First-principles data

Task: estimate the PBEsol result for BaCaCoN<sub>2</sub> (C2/m).
Answer: electronic density of states near the Fermi level (within about 0.4 eV) 0.574 states/eV per atom, DOS spin polarization near E<sub>F</sub> -41.05 % and maximum site-projected spin moment 0.739 μ_B

Q: What does MACE-MPA-0 (machine-learned potential) give for CaMgB<sub>8</sub> (Pmn2<sub>1</sub>)?
A: The bulk modulus B is 164 GPa.